Relaxed structures from a DFT study of Ir(MeCp)(chd) adsorbed on Ir(211) precovered with 7.7 NH per nm²

They can include metastable forms and reference structures, such as a clean host or a free molecule. Learned potentials proposed many of the starting structures, and made any amorphous part.

A slab (H14Ir120N14), relaxed in rev-vdW-DF2 with the first 60 atoms held:
148
Lattice="13.643 0 0 -2.7286 13.3674 0 0 0 25" pbc="T T F"
Ir 6.822 0 6
Ir -0.273 1.337 6
Ir 6.276 2.674 6
Ir -0.819 4.01 6
Ir 5.73 5.347 6
Ir -1.364 6.684 6
Ir 5.184 8.02 6
Ir -1.91 9.357 6
Ir 4.639 10.694 6
Ir -2.456 12.031 6
Ir 2.183 0.446 6.788
Ir 8.732 1.782 6.788
Ir 1.637 3.119 6.788
Ir 8.186 4.456 6.788
Ir 1.091 5.792 6.788
Ir 7.64 7.129 6.788
Ir 0.546 8.466 6.788
Ir 7.094 9.803 6.788
Ir 0 11.139 6.788
Ir 6.549 12.476 6.788
Ir 11.187 0.891 7.575
Ir 4.093 2.228 7.575
Ir 10.642 3.565 7.575
Ir 3.547 4.901 7.575
Ir 10.096 6.238 7.575
Ir 3.002 7.575 7.575
Ir 9.55 8.912 7.575
Ir 2.456 10.248 7.575
Ir 9.004 11.585 7.575
Ir 1.91 12.922 7.575
Ir 0 0 8.363
Ir 6.549 1.337 8.363
Ir -0.546 2.674 8.363
Ir 6.003 4.01 8.363
Ir -1.091 5.347 8.363
Ir 5.457 6.684 8.363
Ir -1.637 8.02 8.363
Ir 4.912 9.357 8.363
Ir -2.183 10.694 8.363
Ir 4.366 12.031 8.363
Ir 9.004 0.446 9.151
Ir 1.91 1.782 9.151
Ir 8.459 3.119 9.151
Ir 1.364 4.456 9.151
Ir 7.913 5.792 9.151
Ir 0.819 7.129 9.151
Ir 7.367 8.466 9.151
Ir 0.273 9.803 9.151
Ir 6.822 11.139 9.151
Ir -0.273 12.476 9.151
Ir 4.366 0.891 9.938
Ir 10.914 2.228 9.938
Ir 3.82 3.565 9.938
Ir 10.369 4.901 9.938
Ir 3.274 6.238 9.938
Ir 9.823 7.575 9.938
Ir 2.729 8.912 9.938
Ir 9.277 10.248 9.938
Ir 2.183 11.585 9.938
Ir 8.732 12.922 9.938
Ir 13.35 1.337 10.704
Ir 6.254 2.671 10.719
Ir 12.813 4.01 10.723
Ir 5.713 5.347 10.707
Ir 12.258 6.677 10.708
Ir 5.164 8.022 10.7
Ir 11.712 9.359 10.712
Ir 4.621 10.686 10.721
Ir 11.173 12.028 10.708
Ir 4.075 13.363 10.698
Ir 1.627 3.115 11.447
Ir 8.17 4.449 11.443
Ir 7.085 9.804 11.435
Ir 2.17 0.439 11.497
Ir 8.698 1.772 11.505
Ir 1.075 5.784 11.472
Ir 7.618 7.128 11.495
Ir 0.509 8.465 11.495
Ir -0.014 11.137 11.455
Ir 6.522 12.474 11.518
Ir 11.205 0.902 12.248
Ir 4.088 2.229 12.324
Ir 10.639 3.556 12.305
Ir 3.528 4.881 12.292
Ir 10.083 6.245 12.301
Ir 3.011 7.58 12.27
Ir 9.54 8.92 12.316
Ir 2.452 10.247 12.274
Ir 8.998 11.583 12.309
Ir 1.899 12.921 12.306
Ir 6.547 1.296 13.088
Ir 12.476 5.358 13.146
Ir 5.44 6.686 13.057
Ir 11.978 8.018 13.062
Ir 4.338 12.049 13.087
Ir 10.888 13.361 13.075
Ir 13.047 2.639 13.158
Ir 5.945 4.004 13.165
Ir 4.879 9.34 13.177
Ir 11.415 10.691 13.176
Ir 8.967 0.435 13.844
Ir 1.906 1.756 13.809
Ir 8.404 3.115 13.814
Ir 7.912 5.819 13.812
Ir 7.35 8.442 13.82
Ir 0.244 9.786 13.84
Ir 6.788 11.101 13.816
Ir -0.264 12.514 13.829
Ir 1.376 4.438 13.911
Ir 0.855 7.2 13.85
Ir 10.836 2.208 14.625
Ir 3.311 6.319 14.595
Ir 2.681 8.845 14.622
Ir 8.686 12.923 14.64
Ir 4.412 0.832 14.727
Ir 3.833 3.627 14.726
Ir 10.393 4.9 14.729
Ir 9.819 7.49 14.719
Ir 9.305 10.313 14.722
Ir 2.288 11.619 14.703
N 0.543 2.812 14.813
N 7.103 4.268 14.808
N 0 5.657 14.775
N 6.014 9.549 14.844
N -1.057 10.959 14.817
N 10.018 0.652 15.604
H -0.373 5.542 15.724
H 0.133 2.773 15.755
H 6.738 4.173 15.761
H 5.625 9.467 15.79
H -1.446 10.905 15.765
N 4.589 2.327 15.921
N 9.933 8.963 15.936
N 2.878 10.201 15.921
N 11.187 3.586 15.989
N 3.856 5.158 15.995
N 9.275 11.757 16.081
N 9.993 6.17 16.176
N 2.058 12.915 16.168
H 9.709 0.563 16.579
H 4.552 5.305 16.737
H 2.867 13.098 16.785
H 4.732 2.337 16.936
H 10.759 3.524 16.924
H 10.706 6.336 16.907
H 2.918 10.232 16.945
H 8.728 11.64 16.947
H 9.993 8.965 16.959

A slab (H14Ir120N14), relaxed in rev-vdW-DF2 with the first 60 atoms held:
148
Lattice="13.643 0 0 -2.7286 13.3674 0 0 0 25" pbc="T T F"
Ir 6.822 0 6
Ir -0.273 1.337 6
Ir 6.276 2.674 6
Ir -0.819 4.01 6
Ir 5.73 5.347 6
Ir -1.364 6.684 6
Ir 5.184 8.02 6
Ir -1.91 9.357 6
Ir 4.639 10.694 6
Ir -2.456 12.031 6
Ir 2.183 0.446 6.788
Ir 8.732 1.782 6.788
Ir 1.637 3.119 6.788
Ir 8.186 4.456 6.788
Ir 1.091 5.792 6.788
Ir 7.64 7.129 6.788
Ir 0.546 8.466 6.788
Ir 7.094 9.803 6.788
Ir 0 11.139 6.788
Ir 6.549 12.476 6.788
Ir 11.187 0.891 7.575
Ir 4.093 2.228 7.575
Ir 10.642 3.565 7.575
Ir 3.547 4.901 7.575
Ir 10.096 6.238 7.575
Ir 3.002 7.575 7.575
Ir 9.55 8.912 7.575
Ir 2.456 10.248 7.575
Ir 9.004 11.585 7.575
Ir 1.91 12.922 7.575
Ir 0 0 8.363
Ir 6.549 1.337 8.363
Ir -0.546 2.674 8.363
Ir 6.003 4.01 8.363
Ir -1.091 5.347 8.363
Ir 5.457 6.684 8.363
Ir -1.637 8.02 8.363
Ir 4.912 9.357 8.363
Ir -2.183 10.694 8.363
Ir 4.366 12.031 8.363
Ir 9.004 0.446 9.151
Ir 1.91 1.782 9.151
Ir 8.459 3.119 9.151
Ir 1.364 4.456 9.151
Ir 7.913 5.792 9.151
Ir 0.819 7.129 9.151
Ir 7.367 8.466 9.151
Ir 0.273 9.803 9.151
Ir 6.822 11.139 9.151
Ir -0.273 12.476 9.151
Ir 4.366 0.891 9.938
Ir 10.914 2.228 9.938
Ir 3.82 3.565 9.938
Ir 10.369 4.901 9.938
Ir 3.274 6.238 9.938
Ir 9.823 7.575 9.938
Ir 2.729 8.912 9.938
Ir 9.277 10.248 9.938
Ir 2.183 11.585 9.938
Ir 8.732 12.922 9.938
Ir 6.805 0 10.689
Ir 13.35 1.342 10.706
Ir 6.259 2.672 10.718
Ir 12.812 4.008 10.721
Ir 5.711 5.343 10.712
Ir 12.265 6.675 10.707
Ir 5.174 8.011 10.709
Ir 11.715 9.362 10.705
Ir 4.611 10.69 10.713
Ir 11.176 12.026 10.713
Ir 8.177 4.452 11.434
Ir 7.072 9.801 11.449
Ir 2.162 0.438 11.492
Ir 8.703 1.776 11.507
Ir 1.63 3.12 11.457
Ir 1.08 5.788 11.465
Ir 7.613 7.15 11.546
Ir 0.515 8.463 11.479
Ir -0.004 11.135 11.45
Ir 6.522 12.474 11.497
Ir 11.203 0.895 12.253
Ir 4.088 2.231 12.284
Ir 10.635 3.564 12.314
Ir 3.521 4.896 12.325
Ir 10.089 6.241 12.296
Ir 2.99 7.575 12.311
Ir 9.57 8.921 12.268
Ir 2.446 10.229 12.282
Ir 9.002 11.589 12.294
Ir 1.909 12.921 12.265
Ir 13.614 0 13.075
Ir 6.547 1.29 13.083
Ir 12.493 5.362 13.147
Ir 5.433 6.668 13.071
Ir 11.985 8.042 13.076
Ir 4.856 9.336 13.122
Ir 4.346 12.065 13.084
Ir 13.039 2.64 13.171
Ir 5.941 3.975 13.186
Ir 11.406 10.702 13.177
Ir 8.972 0.415 13.834
Ir 1.895 1.759 13.82
Ir 8.419 3.115 13.811
Ir 7.879 5.742 13.813
Ir 0.806 7.184 13.812
Ir 0.266 9.773 13.829
Ir 6.758 11.121 13.802
Ir 1.371 4.469 13.916
Ir -0.224 12.537 13.852
Ir 7.358 8.38 13.971
Ir 4.388 0.818 14.627
Ir 10.83 2.2 14.634
Ir 9.843 7.56 14.634
Ir 2.231 11.672 14.607
Ir 3.821 3.589 14.726
Ir 10.43 4.856 14.738
Ir 3.377 6.196 14.736
Ir 2.682 8.936 14.712
Ir 9.277 10.263 14.682
Ir 8.718 12.918 14.656
N 0.548 2.833 14.816
N 7.084 4.204 14.844
N -0.012 5.673 14.798
N 5.943 9.568 14.783
N -1.038 10.96 14.796
N 10.018 0.63 15.593
N 8.527 8.675 15.645
H -0.405 5.586 15.743
H 5.54 9.425 15.717
H 0.156 2.782 15.764
H 6.702 4.093 15.788
H -1.403 10.91 15.754
N 4.496 2.181 15.923
N 3.562 7.702 15.938
N 10.446 6.337 15.989
N 2.697 10.448 15.971
N 9.225 11.659 16.047
N 11.027 3.509 16.087
N 3.528 4.885 16.204
H 9.703 0.564 16.568
H 8.223 8.577 16.622
H 4.556 2.188 16.946
H 10.452 3.397 16.937
H 4.303 5.029 16.875
H 3.182 10.525 16.872
H 8.715 11.566 16.937
H 10.283 6.323 17.003
H 3.438 7.665 16.958

A slab (H14Ir120N14), relaxed in rev-vdW-DF2 with the first 60 atoms held:
148
Lattice="13.643 0 0 -2.7286 13.3674 0 0 0 25" pbc="T T F"
Ir 6.822 0 6
Ir -0.273 1.337 6
Ir 6.276 2.674 6
Ir -0.819 4.01 6
Ir 5.73 5.347 6
Ir -1.364 6.684 6
Ir 5.184 8.02 6
Ir -1.91 9.357 6
Ir 4.639 10.694 6
Ir -2.456 12.031 6
Ir 2.183 0.446 6.788
Ir 8.732 1.782 6.788
Ir 1.637 3.119 6.788
Ir 8.186 4.456 6.788
Ir 1.091 5.792 6.788
Ir 7.64 7.129 6.788
Ir 0.546 8.466 6.788
Ir 7.094 9.803 6.788
Ir 0 11.139 6.788
Ir 6.549 12.476 6.788
Ir 11.187 0.891 7.575
Ir 4.093 2.228 7.575
Ir 10.642 3.565 7.575
Ir 3.547 4.901 7.575
Ir 10.096 6.238 7.575
Ir 3.002 7.575 7.575
Ir 9.55 8.912 7.575
Ir 2.456 10.248 7.575
Ir 9.004 11.585 7.575
Ir 1.91 12.922 7.575
Ir 0 0 8.363
Ir 6.549 1.337 8.363
Ir -0.546 2.674 8.363
Ir 6.003 4.01 8.363
Ir -1.091 5.347 8.363
Ir 5.457 6.684 8.363
Ir -1.637 8.02 8.363
Ir 4.912 9.357 8.363
Ir -2.183 10.694 8.363
Ir 4.366 12.031 8.363
Ir 9.004 0.446 9.151
Ir 1.91 1.782 9.151
Ir 8.459 3.119 9.151
Ir 1.364 4.456 9.151
Ir 7.913 5.792 9.151
Ir 0.819 7.129 9.151
Ir 7.367 8.466 9.151
Ir 0.273 9.803 9.151
Ir 6.822 11.139 9.151
Ir -0.273 12.476 9.151
Ir 4.366 0.891 9.938
Ir 10.914 2.228 9.938
Ir 3.82 3.565 9.938
Ir 10.369 4.901 9.938
Ir 3.274 6.238 9.938
Ir 9.823 7.575 9.938
Ir 2.729 8.912 9.938
Ir 9.277 10.248 9.938
Ir 2.183 11.585 9.938
Ir 8.732 12.922 9.938
Ir 13.342 1.338 10.709
Ir 6.258 2.671 10.703
Ir 12.81 4.011 10.72
Ir 5.717 5.348 10.718
Ir 12.263 6.681 10.708
Ir 5.17 8.016 10.72
Ir 11.714 9.359 10.704
Ir 4.617 10.685 10.715
Ir 11.174 12.019 10.709
Ir 4.074 13.364 10.689
Ir -0.008 11.132 11.447
Ir 2.154 0.431 11.504
Ir 8.711 1.784 11.478
Ir 1.621 3.121 11.46
Ir 8.168 4.447 11.455
Ir 1.079 5.787 11.464
Ir 7.632 7.134 11.481
Ir 0.511 8.461 11.49
Ir 7.075 9.8 11.451
Ir 6.522 12.471 11.479
Ir 11.182 0.89 12.303
Ir 4.082 2.232 12.265
Ir 10.642 3.559 12.327
Ir 3.521 4.89 12.338
Ir 10.076 6.223 12.285
Ir 2.985 7.574 12.302
Ir 9.536 8.922 12.302
Ir 2.447 10.226 12.295
Ir 8.992 11.602 12.283
Ir 1.914 12.922 12.277
Ir 6.556 1.294 13.086
Ir 5.954 3.952 13.124
Ir 12.488 5.354 13.136
Ir 5.388 6.67 13.13
Ir 11.982 8.036 13.062
Ir 4.352 12.067 13.084
Ir 10.886 13.35 13.051
Ir 13.05 2.644 13.153
Ir 4.839 9.376 13.16
Ir 11.417 10.693 13.17
Ir 8.967 0.436 13.766
Ir 1.901 1.752 13.822
Ir 8.469 3.042 13.84
Ir 0.795 7.152 13.798
Ir 0.259 9.776 13.819
Ir 6.81 11.185 13.799
Ir 7.935 5.764 13.886
Ir -0.231 12.51 13.854
Ir 1.37 4.45 13.983
Ir 7.401 8.498 13.968
Ir 4.36 0.834 14.595
Ir 9.858 7.632 14.605
Ir 9.305 10.173 14.636
Ir 2.233 11.69 14.618
Ir 10.872 2.284 14.732
Ir 3.857 3.571 14.72
Ir 10.388 4.916 14.726
Ir 3.321 6.169 14.744
Ir 2.652 8.894 14.718
Ir 8.721 12.924 14.697
N 0.538 2.807 14.818
N 7.109 4.14 14.772
N -0.04 5.643 14.799
N 6.53 6.879 14.769
N 5.974 9.688 14.806
N -1.046 10.937 14.81
H 0.093 2.776 15.744
H 6.655 4.164 15.696
H -0.465 5.483 15.722
H 6.126 6.687 15.698
H 5.616 9.633 15.765
H -1.405 10.853 15.767
N 4.467 2.16 15.939
N 2.769 10.45 15.923
N 9.392 11.545 15.924
N 11.44 0.96 15.996
N 11.383 3.75 16.012
N 4.386 5.026 16.016
N 10.4 6.439 15.977
N 3.188 7.591 16.033
H 5.055 2.269 16.774
H 11.044 6.553 16.769
H 11.843 1.042 16.936
H 10.893 3.662 16.919
H 3.886 4.911 16.915
H 3.097 10.501 16.894
H 9.793 11.67 16.86
H 3.631 7.697 16.954

A slab (H14Ir120N14), relaxed in rev-vdW-DF2 with the first 60 atoms held:
148
Lattice="13.643 0 0 -2.7286 13.3674 0 0 0 25" pbc="T T F"
Ir 6.822 0 6
Ir -0.273 1.337 6
Ir 6.276 2.674 6
Ir -0.819 4.01 6
Ir 5.73 5.347 6
Ir -1.364 6.684 6
Ir 5.184 8.02 6
Ir -1.91 9.357 6
Ir 4.639 10.694 6
Ir -2.456 12.031 6
Ir 2.183 0.446 6.788
Ir 8.732 1.782 6.788
Ir 1.637 3.119 6.788
Ir 8.186 4.456 6.788
Ir 1.091 5.792 6.788
Ir 7.64 7.129 6.788
Ir 0.546 8.466 6.788
Ir 7.094 9.803 6.788
Ir 0 11.139 6.788
Ir 6.549 12.476 6.788
Ir 11.187 0.891 7.575
Ir 4.093 2.228 7.575
Ir 10.642 3.565 7.575
Ir 3.547 4.901 7.575
Ir 10.096 6.238 7.575
Ir 3.002 7.575 7.575
Ir 9.55 8.912 7.575
Ir 2.456 10.248 7.575
Ir 9.004 11.585 7.575
Ir 1.91 12.922 7.575
Ir 0 0 8.363
Ir 6.549 1.337 8.363
Ir -0.546 2.674 8.363
Ir 6.003 4.01 8.363
Ir -1.091 5.347 8.363
Ir 5.457 6.684 8.363
Ir -1.637 8.02 8.363
Ir 4.912 9.357 8.363
Ir -2.183 10.694 8.363
Ir 4.366 12.031 8.363
Ir 9.004 0.446 9.151
Ir 1.91 1.782 9.151
Ir 8.459 3.119 9.151
Ir 1.364 4.456 9.151
Ir 7.913 5.792 9.151
Ir 0.819 7.129 9.151
Ir 7.367 8.466 9.151
Ir 0.273 9.803 9.151
Ir 6.822 11.139 9.151
Ir -0.273 12.476 9.151
Ir 4.366 0.891 9.938
Ir 10.914 2.228 9.938
Ir 3.82 3.565 9.938
Ir 10.369 4.901 9.938
Ir 3.274 6.238 9.938
Ir 9.823 7.575 9.938
Ir 2.729 8.912 9.938
Ir 9.277 10.248 9.938
Ir 2.183 11.585 9.938
Ir 8.732 12.922 9.938
Ir 13.351 1.336 10.709
Ir 6.253 2.67 10.715
Ir 12.813 4.005 10.726
Ir 5.713 5.345 10.705
Ir 12.264 6.679 10.705
Ir 5.164 8.016 10.705
Ir 11.711 9.36 10.702
Ir 4.618 10.685 10.719
Ir 11.179 12.024 10.714
Ir 4.073 13.365 10.696
Ir 8.174 4.447 11.443
Ir 7.078 9.805 11.438
Ir -0.007 11.136 11.447
Ir 2.168 0.435 11.496
Ir 8.698 1.774 11.518
Ir 1.63 3.116 11.453
Ir 1.076 5.785 11.47
Ir 7.612 7.128 11.498
Ir 0.51 8.467 11.486
Ir 6.515 12.478 11.51
Ir 11.204 0.9 12.26
Ir 4.088 2.226 12.304
Ir 10.633 3.561 12.325
Ir 3.518 4.885 12.31
Ir 10.094 6.233 12.273
Ir 2.99 7.577 12.28
Ir 9.553 8.916 12.283
Ir 2.446 10.243 12.3
Ir 9.007 11.594 12.282
Ir 1.897 12.919 12.304
Ir 5.428 6.684 13.048
Ir 6.537 1.298 13.086
Ir 5.959 4.009 13.142
Ir 11.986 8.031 13.066
Ir 4.346 12.057 13.078
Ir 10.884 13.354 13.084
Ir 13.044 2.635 13.175
Ir 12.479 5.357 13.152
Ir 4.857 9.336 13.158
Ir 11.413 10.678 13.198
Ir 8.979 0.426 13.849
Ir 1.911 1.752 13.798
Ir 8.393 3.124 13.833
Ir 7.895 5.804 13.82
Ir 0.816 7.17 13.798
Ir 0.254 9.773 13.829
Ir 6.776 11.104 13.799
Ir -0.268 12.48 13.819
Ir 7.413 8.428 13.866
Ir 1.375 4.434 13.968
Ir 9.788 7.625 14.611
Ir 8.699 12.921 14.646
Ir 4.366 0.825 14.703
Ir 10.82 2.213 14.656
Ir 3.852 3.662 14.702
Ir 10.396 4.89 14.731
Ir 3.386 6.273 14.703
Ir 2.691 8.856 14.71
Ir 9.271 10.18 14.65
Ir 2.302 11.626 14.703
N 0.549 2.791 14.827
N 7.066 4.284 14.816
N -0.005 5.656 14.791
N 6.011 9.54 14.805
N -1.046 10.93 14.835
N 10.017 0.635 15.617
H 6.586 4.327 15.727
H -0.401 5.57 15.734
H 0.145 2.719 15.77
H 5.619 9.507 15.752
H -1.409 10.868 15.792
N 4.419 2.303 15.923
N 3.067 10.325 15.924
N 4.341 5.1 16.001
N 10.361 6.429 15.952
N 9.214 11.562 15.957
N 11.067 3.565 16.058
N 2.932 7.524 16.136
N 2.054 12.925 16.148
H 9.685 0.555 16.586
H 2.857 13.126 16.768
H 4.805 2.368 16.87
H 3.831 5.027 16.898
H 10.724 6.519 16.906
H 3.611 7.692 16.896
H 2.868 10.311 16.931
H 8.93 11.509 16.944
H 10.584 3.488 16.965

A slab (C12H29Ir121N14), relaxed in rev-vdW-DF2 with the first 60 atoms held:
176
Lattice="13.643 0 0 -2.7286 13.3674 0 0 0 30" pbc="T T F"
Ir 6.822 0 6
Ir -0.273 1.337 6
Ir 6.276 2.674 6
Ir -0.819 4.01 6
Ir 5.73 5.347 6
Ir -1.364 6.684 6
Ir 5.184 8.02 6
Ir -1.91 9.357 6
Ir 4.639 10.694 6
Ir -2.456 12.031 6
Ir 2.183 0.446 6.788
Ir 8.732 1.782 6.788
Ir 1.637 3.119 6.788
Ir 8.186 4.456 6.788
Ir 1.091 5.792 6.788
Ir 7.64 7.129 6.788
Ir 0.546 8.466 6.788
Ir 7.094 9.803 6.788
Ir 0 11.139 6.788
Ir 6.549 12.476 6.788
Ir 11.187 0.891 7.575
Ir 4.093 2.228 7.575
Ir 10.642 3.565 7.575
Ir 3.547 4.901 7.575
Ir 10.096 6.238 7.575
Ir 3.002 7.575 7.575
Ir 9.55 8.912 7.575
Ir 2.456 10.248 7.575
Ir 9.004 11.585 7.575
Ir 1.91 12.922 7.575
Ir 0 0 8.363
Ir 6.549 1.337 8.363
Ir -0.546 2.674 8.363
Ir 6.003 4.01 8.363
Ir -1.091 5.347 8.363
Ir 5.457 6.684 8.363
Ir -1.637 8.02 8.363
Ir 4.912 9.357 8.363
Ir -2.183 10.694 8.363
Ir 4.366 12.031 8.363
Ir 9.004 0.446 9.151
Ir 1.91 1.782 9.151
Ir 8.459 3.119 9.151
Ir 1.364 4.456 9.151
Ir 7.913 5.792 9.151
Ir 0.819 7.129 9.151
Ir 7.367 8.466 9.151
Ir 0.273 9.803 9.151
Ir 6.822 11.139 9.151
Ir -0.273 12.476 9.151
Ir 4.366 0.891 9.938
Ir 10.914 2.228 9.938
Ir 3.82 3.565 9.938
Ir 10.369 4.901 9.938
Ir 3.274 6.238 9.938
Ir 9.823 7.575 9.938
Ir 2.729 8.912 9.938
Ir 9.277 10.248 9.938
Ir 2.183 11.585 9.938
Ir 8.732 12.922 9.938
Ir 6.813 0.003 10.702
Ir 13.36 1.336 10.724
Ir 6.261 2.675 10.716
Ir 12.814 4.01 10.716
Ir 5.719 5.344 10.715
Ir 12.262 6.679 10.702
Ir 5.182 8.017 10.702
Ir 11.721 9.355 10.69
Ir 4.625 10.691 10.694
Ir 11.167 12.031 10.709
Ir 2.174 0.443 11.442
Ir 1.081 5.795 11.439
Ir 8.712 1.782 11.462
Ir 1.623 3.123 11.481
Ir 8.179 4.462 11.472
Ir 7.633 7.133 11.472
Ir 0.535 8.477 11.495
Ir 7.082 9.8 11.525
Ir -0.009 11.131 11.477
Ir 6.545 12.481 11.453
Ir 11.167 0.892 12.296
Ir 4.055 2.225 12.31
Ir 10.621 3.548 12.299
Ir 3.518 4.91 12.326
Ir 10.09 6.258 12.311
Ir 2.997 7.576 12.296
Ir 9.564 8.915 12.298
Ir 2.482 10.247 12.254
Ir 9.015 11.587 12.311
Ir 1.897 12.91 12.295
Ir -1.624 8.052 13.04
Ir 6.459 1.314 13.119
Ir 13.024 2.661 13.133
Ir 5.918 4.002 13.114
Ir 12.496 5.373 13.14
Ir 5.405 6.71 13.116
Ir 4.872 9.353 13.061
Ir -2.157 10.661 13.079
Ir 4.297 11.99 13.069
Ir 10.853 13.312 13.165
Ir 0.8 7.126 13.771
Ir 0.263 9.811 13.825
Ir -0.307 12.454 13.788
Ir 9.004 0.444 13.877
Ir 1.909 1.756 13.886
Ir 7.967 5.822 13.909
Ir 6.848 11.097 13.9
Ir 8.448 3.115 13.977
Ir 1.381 4.507 13.981
Ir 7.372 8.559 13.972
Ir 10.334 4.867 14.591
Ir 9.333 10.25 14.583
Ir 2.127 11.582 14.613
Ir 4.378 0.893 14.743
Ir 3.843 3.518 14.738
Ir 3.365 6.189 14.738
Ir 9.925 7.549 14.677
Ir 2.675 8.931 14.655
N 5.39 12.202 14.706
Ir 8.697 12.875 14.66
N 1.093 0.145 14.811
N 7.579 1.514 14.772
Ir 10.947 2.26 14.751
N 0.525 2.9 14.771
N 7.025 4.28 14.765
N -0.055 5.658 14.821
N 6.537 6.962 14.762
N 1.282 10.049 15.613
H 4.889 12.227 15.604
H 7.173 1.342 15.702
H 0.13 2.822 15.716
H 6.545 4.313 15.679
H 6.127 6.771 15.686
H 0.725 0.095 15.767
H -0.462 5.518 15.754
H -1.292 8.767 15.839
N 11.519 0.865 15.987
N 4.369 4.985 16.007
N 3.299 7.672 15.965
N 2.618 12.981 15.961
N 11.109 3.817 16.052
C 11.304 8.641 16.114
N 3.958 2.172 16.177
Ir 7.464 10.168 16.345
C 10.415 9.799 16.407
H -1.706 11.336 16.462
C 10.754 7.421 16.63
H 0.958 9.973 16.585
H 4.614 10.173 16.585
C 9.354 7.711 16.811
H 4.642 2.323 16.937
H 10.57 3.711 16.925
H 3.896 4.877 16.921
H 11.291 6.504 16.873
H 2.185 12.892 16.894
H 11.718 0.907 16.993
H 3.306 7.683 16.992
C 9.209 9.186 17.097
C 11.094 10.979 17.074
H 8.64 6.971 17.177
C 5.495 10.202 17.233
H 10.387 11.809 17.222
H 5.883 12.393 17.186
H 5.809 8.069 17.268
C 6.196 11.412 17.545
C 6.192 9.014 17.669
H -2.152 10.677 18.064
H 9.228 9.362 18.185
C 7.424 11.216 18.264
H 8.083 12.087 18.346
H 7.499 8.126 19.122
C 6.758 8.939 19.074
C 7.402 10.283 19.463
H 5.955 8.662 19.781
H 8.419 10.136 19.856
H 6.835 10.773 20.275
